First-principles data

rock salt aluminum arsenide, (001) facet, 13.3 Å slab | PBE | work function Φ 4.69 eV